Computed values

Compound & Symmetry & Case & Method & Remark & Result & measured \\
\hline
tetragonal indium sulfide (InS) & I4/mcm & under uniaxial strain of -2.25% in the [110] direction & DFT-LDA & - & average transverse strain 0.677 % & - \\
Ga2SeS & - & two-dimensional (2D) nanosheet, biaxial strain ε_∥ = +0.5% & RPBE & - & theoretical minimum vertical band gap 1.915 eV & - \\
MoReS3Se & P3m1 & -1.5% uniaxial strain along [1-100] & PBE+D3(BJ) & - & unit cell dimension a 3.103 Å; c-axis lattice parameter 12.40 Å; crystal density 7.280 g/cc; average nearest-neighbour interatomic distance 2.409 Å; shortest bond length from Re to its first coordination sphere 2.356 Å; longest Re bond length in the first coordination shell 2.589 Å & - \\
rhombohedral Al4C3 & R-3m & +3% biaxial strain in the (0001) plane & GGA-PBEsol & doubtful & conduction-band effective mass 0.31 m_0 & - \\
quartz (SiO2) & P3_221 & - & rigid-ion Morse (force field) & - & bulk elastic modulus 38 GPa & bulk modulus = 38 GPa (quartz, 300 K) \\
Na3BiO4 & Cmmm & -2.4% biaxial strain in the (001) plane, other dimensions held & PET-OMat-S (machine-learned potential) & - & lowest optical-branch frequency at the BZ center (negative for an imaginary mode) 85.30 cm-1 & - \\
rhombohedral magnesium zirconium vanadium sulfide (Mg2ZrVS6) & R3 & - & PET-OMat-S (machine-learned potential) & - & elastic stiffness coefficient c44 24.55 GPa; Hill-averaged Poisson ratio 0.331; isotropic aggregate V_P 5.805 km/s; shear sound speed (polycrystalline) 2.921 km/s; Debye temperature derived from elastic moduli 359.5 K & - \\
YPtBi & F-43m & - & DFT-LDA & without LO-TO splitting & highest Γ-point phonon frequency 169 cm-1 & - \\
β-Si3N4 & - & - & GGA-PBEsol & - & static ε_r 8.2 & static permittivity = 7.9 (ceramic, hot-pressed, at 10 GHz) \\
trigonal Ge2Ga2S5 & P-3m1 & - & DFT-LDA & - & lowest optical-branch frequency at the BZ center (negative for an imaginary mode) -80.27 cm-1 & - \\
rhombohedral Sn3PO4F3 & R3 & - & DFT-LDA & - & orientationally averaged effective hole mass (harmonic average) 2.506 m_0 & - \\
rhombohedral hafnium zirconium nitride (HfZrN2) & R-3m & - & GGA-PBEsol & - & electronic density of states near the Fermi level (within about 0.2 eV) 0.309 states/eV per atom; mean magnitude of the group velocity on the Fermi surface 8.683 10⁵ m/s & - \\
tetragonal intermetallic Fe7Co4Ni3 & P4/mmm & - & r²SCAN & - & electronic density of states near the Fermi level (within about 0.4 eV) 0.786 states/eV per atom; spin polarization near the Fermi level -66.60 %; maximum spin magnetic moment on a single atom 3.049 μ_B & - \\
orthorhombic titanium tantalum vanadium silicide (Ti2TaVSi4) & Pmm2 & - & MS2 & doubtful: it includes the strain energy of another functional's geometry & E_form -0.31 eV atom⁻¹ & - \\
AgMnW2O8 & C2/c & - & PBE+U & - & unit cell dimension a 9.816 Å; length of lattice vector b 11.96 Å; c-axis lattice parameter 5.119 Å; angle β between the conventional lattice vectors a and c 92.60 ° & - \\
double hexagonal close-packed Mg & - & P63/mmc before relaxation & EAM (force field) & - & bulk elastic modulus 37 GPa & Mg (hcp, P63/mmc): bulk modulus = 36 GPa \\
monoclinic SnSSe & P2/m & under uniaxial strain of +2% in the [001] direction & MACE-MPA-0+D3(BJ) (machine-learned potential) & - & lowest optical-branch frequency at the BZ center (negative for an imaginary mode) 63.62 cm-1 & - \\
cubic intermetallic MgAg2In & Fm-3m & cell parameters taken from MgAg2Cd & r²SCAN & - & bulk elastic modulus 90 GPa & - \\
trigonal barium cobalt oxide (BaCoO2) & P3_121 & - & GGA-PBEsol & - & magnetic moment 0.75 μ_B/atom & - \\
rhombohedral ScCrFeCoO6 & R3 & +0.75% [1-100]/[0001] shear strain & HSE & - & theoretical energy band gap 3.07 eV & - \\
trigonal HfSSe & P-3m1 & - & HSE06@PBE & - & theoretical minimum vertical band gap 1.905 eV & - \\
monoclinic Ge4WPbO8 & P2/m & - & PET-MAD-S 1.6 (machine-learned potential) & - & Hill-averaged shear modulus G_H 23.06 GPa; VRH Young's modulus 60.20 GPa & - \\
WAsBr & - & two-dimensional (2D) nanosheet, biaxial strain ε_∥ = +2% & HSE06@PBE & - & theoretical minimum vertical band gap 1.377 eV & - \\
rhombohedral cobalt aluminum germanide (Co4AlGe3) & R3 & - & MACE-MPA-0 (machine-learned potential) & - & Hill-averaged shear modulus G_H 91.15 GPa; VRH Young's modulus 232.3 GPa; elastic stiffness coefficient c11 313.2 GPa; elastic stiffness coefficient c12 117.7 GPa; elastic stiffness coefficient c13 101.6 GPa; elastic stiffness coefficient c33 281.2 GPa & - \\